bare Ta(110), ordered monolayer of the phosphonic acid C11H25O4P (R-PO(OH)2 → RPO3H* + ½ H2, R = 11-hydroxyundecyl) by BEEF-vdW on rev-vdW-DF2 geometries (remark: this kind of calculation missed its lab check) => surface coverage that minimizes the energy per molecule (out of 3.72, 4.35 and 5.21) 4.35 molecules/nm²
bare Rh(111), ordered monolayer of the alcohol C4H10O (R-OH → RO* + ½ H2, R = butyl) by rev-vdW-DF2 (remark: this kind of calculation missed its lab check) => surface coverage that minimizes the energy per molecule (out of 4.02, 4.6 and 5.36) 4.02 molecules/nm²
clean tungsten (110) surface, ordered monolayer of C6H6O (R-OH → RO* + ½ H2, R = phenyl) by BEEF-vdW on rev-vdW-DF2 geometries (remark: this kind of calculation missed its lab check; at one density or more, a ring has leant over, and binds through its carbons) => surface coverage that minimizes the energy per molecule (out of 3.54, 4.04 and 4.72) 4.04 molecules/nm²
clean β-Ga₂O₃(010), ordered monolayer of the thiol C8H18S (R-SH → RS* + H*, R = octyl, H* on a surface anion) by r²SCAN+rVV10 on rev-vdW-DF2 geometries (remark: this kind of calculation missed its lab check) => surface coverage that minimizes the energy per molecule (out of 1.46, 2.91 and 4.37) 1.46 molecules/nm²
clean α-Al₂O₃(11̄02) surface, ordered monolayer of the thiol C10H5F17S (R-SH → RS* + H*, R = 1H,1H,2H,2H-perfluorodecyl, H* on a surface anion) by r²SCAN+rVV10 on rev-vdW-DF2 geometries (remark: this kind of calculation missed its lab check) => surface coverage that minimizes the energy per molecule (out of 2.05, 2.74 and 3.08) 2.05 molecules/nm²
bare AlN(101̄0) surface, ordered monolayer of the alcohol C18H38O (R-OH → RO* + H*, R = octadecyl, H* on a surface anion) by rev-vdW-DF2 (remark: this kind of calculation missed its lab check) => surface coverage that minimizes the energy per molecule (out of 2.59, 3.24 and 4.32) 4.32 molecules/nm²
clean iridium (111) surface, ordered monolayer of the carboxylic acid C12H22O2 (R-COOH → RCOO* + ½ H2, R = undec-10-enyl) by r²SCAN+rVV10 on rev-vdW-DF2 geometries (remark: this kind of calculation missed its lab check) => surface coverage that minimizes the energy per molecule (out of 3.93, 4.49 and 5.24) 4.49 molecules/nm²
pristine m-ZrO₂(1̄11), ordered monolayer of the phosphonic acid C12H11O3P (R-PO(OH)2 → RPO3H* + H*, R = biphenyl-4-yl, H* on a surface anion) by BEEF-vdW on rev-vdW-DF2 geometries (remark: this kind of calculation missed its lab check; at one density or more, a proton has passed between the heads, so the equation gives their average form; at one density or more, protons moved, so the layer isn't quite the equation's product) => surface coverage giving the lowest energy per molecule, out of 2.25 and 4.51 2.25 molecules/nm²
clean (001) surface of tetragonal, β-Mo₂N-structured W₂N, ordered monolayer of the carboxylic acid C5H10O2 (R-COOH → RCOO* + ½ H2, R = butyl) by r²SCAN+rVV10 on rev-vdW-DF2 geometries (remark: this kind of calculation missed its lab check) => surface coverage giving the lowest energy per molecule, out of 3.64 and 5.46 3.64 molecules/nm²
clean copper (110) surface, ordered monolayer of the carboxylic acid C7H6O2 (R-COOH → RCOO* + ½ H2, R = phenyl) by optB88-vdW on rev-vdW-DF2 geometries (remark: this kind of calculation missed its lab check) => surface coverage that minimizes the energy per molecule (out of 3.19, 3.72 and 4.46) 4.46 molecules/nm²
clean gold (111) surface, ordered monolayer of the carboxylic acid C12H22O2 (R-COOH → RCOO* + ½ H2, R = undec-10-enyl) by optB88-vdW on rev-vdW-DF2 geometries (remark: this kind of calculation missed its lab check; without the herringbone reconstruction) => surface coverage that minimizes the energy per molecule (out of 3.92, 4.58 and 5.49) 5.49 molecules/nm²
clean aluminum (111) surface, ordered monolayer of the phosphonic acid C4H11O3P (R-PO(OH)2 → RPO3H* + ½ H2, R = butyl) by rev-vdW-DF2 (remark: this kind of calculation missed its lab check) => surface coverage that minimizes the energy per molecule (out of 3.63, 4.15 and 4.84) 4.15 molecules/nm²
clean cobalt (0001) surface, ordered monolayer of the carboxylic acid C12H24O3 (R-COOH → RCOO* + ½ H2, R = 11-hydroxyundecyl) by rev-vdW-DF2 (remark: this kind of calculation missed its lab check) => surface coverage that minimizes the energy per molecule (out of 3.81, 4.76 and 5.44) 5.44 molecules/nm²
clean silver (111) surface, ordered monolayer of C6H6O (R-OH → RO* + ½ H2, R = phenyl) by r²SCAN+rVV10 on rev-vdW-DF2 geometries (remark: this kind of calculation missed its lab check) => surface coverage that minimizes the energy per molecule (out of 3.47, 3.97 and 4.63) 3.97 molecules/nm²
bare RuAl(110) surface, ordered monolayer of the carboxylic acid C13H26O2 (R-COOH → RCOO* + ½ H2, R = dodecyl) by rev-vdW-DF2 (remark: this kind of calculation missed its lab check; r2SCAN+rVV10's magnetism here may be an artefact) => surface coverage that minimizes the energy per molecule (out of 3.19, 3.99 and 5.32) 5.32 molecules/nm²
bare TiC(100) surface, ordered monolayer of the amine C8H19N (R-NH2 → RNH2*, R = octyl) by r²SCAN+rVV10 on rev-vdW-DF2 geometries (remark: this kind of calculation missed its lab check) => surface coverage that minimizes the energy per molecule (out of 3.57, 4.29 and 5.36) 3.57 molecules/nm²